Computed values

* iridium (space group No. 225), suspended (110)-oriented film, 1.09 nm in thickness,, thickness 8 ML, temperature 300 K, current direction [1-10]: PBEsol + non-self-consistent spin-orbit coupling on rescaled r²SCAN geometries (remark: not checked against measurements; a lower magnetic state may have been missed; functionals differ widely on its moments) ballistic conductance per width 18.8 G₀/nm, ballistic conductance per cross-sectional area 1.35 ×10¹⁵ S/m², ratio to the bulk's ballistic conductance per area 0.693, ratio to the bulk's conductivity (at the same constant relaxation time) 0.476
* nickel monoaluminide (space group No. 221), suspended (110)-oriented film, 1.82 nm in thickness,, 9 atomic planes, ordered array of 8.6 F adatoms per nm² on the upper surface, at 300 K, current flow in the [1-10] direction: RPBE on rescaled r²SCAN geometries (remark: not checked against measurements) ballistic conductance per width (Fermi level shifted by -0.2 eV) 19.7 G₀/nm, ballistic conductance per width (Fermi level shifted by -0.1 eV) 20.1 G₀/nm, ballistic conductance per width (Fermi level shifted by +0.1 eV) 19.6 G₀/nm, ballistic conductance per width (Fermi level shifted by +0.2 eV) 19.3 G₀/nm
* rhodium aluminide (space group No. 221), suspended (110)-oriented film, 0.63 nm in thickness,, 3 atomic planes, ordered array of 8 F adatoms per nm² on the upper surface, at 300 K, current flow in the [001] direction: r²SCAN (remark: not checked against measurements) ballistic conductance per width (Fermi level shifted by -0.2 eV) 5.81 G₀/nm, ballistic conductance per width (Fermi level shifted by -0.1 eV) 5.26 G₀/nm, ballistic conductance per width (Fermi level shifted by +0.1 eV) 5.29 G₀/nm, ballistic conductance per width (Fermi level shifted by +0.2 eV) 5.39 G₀/nm
* ruthenium aluminide (space group No. 221), suspended (100)-oriented film, 1.94 nm in thickness,, 13 atomic planes, both outermost planes Al, [010] transport at 300 K: PBEsol on rescaled r²SCAN geometries (remark: not checked against measurements) ballistic conductance per width 25.4 G₀/nm, ballistic conductance per cross-sectional area 1.02 ×10¹⁵ S/m², ratio to the bulk's ballistic conductance per area 0.796, ratio to the bulk's conductivity (at the same constant relaxation time) 0.751
* molybdenum phosphide (space group No. 187), suspended (0001)-oriented film, 0.8 nm in thickness,, 5-atomic-layer slab, Mo termination on both surfaces, ordered O overlayer adsorbed on the upper one at a coverage of 5.5 atoms/nm², 300 K, current ∥ [1-100]: r²SCAN (remark: not checked against measurements) ballistic conductance per width 6.42 G₀/nm, ballistic conductance per cross-sectional area 0.626 ×10¹⁵ S/m², ratio to the bulk's ballistic conductance per area 1.06, ratio to the bulk's conductivity (at the same constant relaxation time) 0.450
* nickel monosilicide (space group No. 62), suspended (100)-oriented film, 0.77 nm in thickness,, conduction along [001] at 300 K, slab of 12 atomic layers cleaved to leave Si 0.87 Å above the underlying Ni plane on each face, ordered array of 5.4 F adatoms per nm² on the upper face: PBEsol on rescaled r²SCAN geometries (remark: not checked against measurements) ballistic conductance per width 4.44 G₀/nm, ballistic conductance per cross-sectional area 0.450 ×10¹⁵ S/m², ratio to the bulk's ballistic conductance per area 0.879, ratio to the bulk's conductivity (at the same constant relaxation time) 0.424, ratio to the clean film's ballistic conductance (along the same crystal direction) 1.08
* rhodium (space group No. 225), suspended (110)-oriented film, 1.75 nm in thickness,, thickness 13 ML, temperature 300 K, current direction [1-10]: r²SCAN (remark: not checked against measurements; magnetic here, unlike the bulk, perhaps spuriously; functionals differ widely on its moments) ballistic conductance per width 34.2 G₀/nm, ballistic conductance per cross-sectional area 1.51 ×10¹⁵ S/m², ratio to the bulk's ballistic conductance per area 0.654, ratio to the bulk's conductivity (at the same constant relaxation time) 0.512, share of the ballistic conductance in the better-conducting spin channel 50 %
* titanium nitride (space group No. 225), suspended (111)-oriented film, 0.37 nm in thickness,, 3 atomic planes, both outermost planes Ti, [1-21] transport at 300 K: RPBE on rescaled r²SCAN geometries (remark: not checked against measurements) ballistic conductance per width 5.96 G₀/nm, ballistic conductance per cross-sectional area 1.25 ×10¹⁵ S/m², ratio to the bulk's ballistic conductance per area 0.993, ratio to the bulk's conductivity (at the same constant relaxation time) 0.355, share of the ballistic conductance in the better-conducting spin channel 50 %
* vanadium disilicide (space group No. 180), suspended (0001)-oriented film, 0.63 nm in thickness,, thickness 3 ML, temperature 300 K, current direction [11-20]: PBEsol on rescaled r²SCAN geometries (remark: not checked against measurements) ballistic conductance per width (Fermi level shifted by -0.2 eV) 3.99 G₀/nm, ballistic conductance per width (Fermi level shifted by -0.1 eV) 3.58 G₀/nm, ballistic conductance per width (Fermi level shifted by +0.1 eV) 4.12 G₀/nm, ballistic conductance per width (Fermi level shifted by +0.2 eV) 4.80 G₀/nm
* scandium trialuminide (space group No. 221), suspended (100)-oriented film, 0.61 nm in thickness,, 3-atomic-layer slab, Al termination on both surfaces, ordered Cl overlayer adsorbed on the upper one at a coverage of 6 atoms/nm², 300 K, current ∥ [011]: RPBE on rescaled r²SCAN geometries (remark: not checked against measurements) ballistic conductance per width (Fermi level shifted by -0.2 eV) 4.72 G₀/nm, ballistic conductance per width (Fermi level shifted by -0.1 eV) 4.75 G₀/nm, ballistic conductance per width (Fermi level shifted by +0.1 eV) 4.50 G₀/nm, ballistic conductance per width (Fermi level shifted by +0.2 eV) 4.36 G₀/nm
* molybdenum disilicide (space group No. 139), suspended (110)-oriented film, 1.36 nm in thickness,, thickness 6 ML, temperature 300 K, current direction [1-10]: RPBE on rescaled r²SCAN geometries (remark: not checked against measurements) ballistic conductance per width (Fermi level shifted by -0.2 eV) 5.14 G₀/nm, ballistic conductance per width (Fermi level shifted by -0.1 eV) 4.27 G₀/nm, ballistic conductance per width (Fermi level shifted by +0.1 eV) 7.67 G₀/nm, ballistic conductance per width (Fermi level shifted by +0.2 eV) 8.47 G₀/nm
* cobalt disilicide (space group No. 225), suspended (110)-oriented film, 1.13 nm in thickness,, 6 atomic planes, ordered array of 5 F adatoms per nm² on the upper surface, at 300 K, current flow in the [001] direction: r²SCAN (remark: not checked against measurements) ballistic conductance per width 5.69 G₀/nm, ballistic conductance per cross-sectional area 0.391 ×10¹⁵ S/m², ratio to the bulk's ballistic conductance per area 0.493, ratio to the bulk's conductivity (at the same constant relaxation time) 0.190, ratio to the clean film's ballistic conductance (along the same crystal direction) 1.04
* copper dialuminide (space group No. 140), suspended (101)-oriented film, 3 nm in thickness,, slab of 48 atomic planes cleaved to leave Al 0.34 Å above the underlying Cu plane on each face, conduction along [1-1-1] at 300 K: RPBE on rescaled r²SCAN geometries (remark: not checked against measurements) ballistic conductance per width (Fermi level shifted by -0.2 eV) 23.0 G₀/nm, ballistic conductance per width (Fermi level shifted by -0.1 eV) 23.5 G₀/nm, ballistic conductance per width (Fermi level shifted by +0.1 eV) 22.0 G₀/nm, ballistic conductance per width (Fermi level shifted by +0.2 eV) 22.8 G₀/nm
* molybdenum (space group No. 229), suspended (110)-oriented film, 0.22 nm in thickness,, 1 monolayer, 300 K, transport along [1-1-1]: PBEsol + non-self-consistent spin-orbit coupling on rescaled r²SCAN geometries (remark: not checked against measurements; the relaxation wasn't fully converged; functionals differ widely on its moments) ballistic conductance per width (Fermi level shifted by -0.2 eV) 9.90 G₀/nm, ballistic conductance per width (Fermi level shifted by -0.1 eV) 9.99 G₀/nm, ballistic conductance per width (Fermi level shifted by +0.1 eV) 10.6 G₀/nm, ballistic conductance per width (Fermi level shifted by +0.2 eV) 10.8 G₀/nm
* copper (space group No. 225), suspended (111)-oriented film, 1.24 nm in thickness,, thickness 6 ML, temperature 300 K, current direction [1-21]: r²SCAN (remark: not checked against measurements) ballistic conductance per width 18.0 G₀/nm, ballistic conductance per cross-sectional area 1.13 ×10¹⁵ S/m², ratio to the bulk's ballistic conductance per area 0.999, ratio to the bulk's conductivity (at the same constant relaxation time) 0.983
* Co (space group Fm-3m), free-standing 1.8 nm thick (111) film, 9 atomic layers, 300 K, current along [10-1]: r²SCAN on rescaled PBEsol geometries (remark: not checked against measurements; a lower magnetic state may have been missed) ballistic conductance per width (Fermi level shifted by -0.2 eV) 26.9 G₀/nm, ballistic conductance per width (Fermi level shifted by -0.1 eV) 26.8 G₀/nm, ballistic conductance per width (Fermi level shifted by +0.1 eV) 27.0 G₀/nm, ballistic conductance per width (Fermi level shifted by +0.2 eV) 27.8 G₀/nm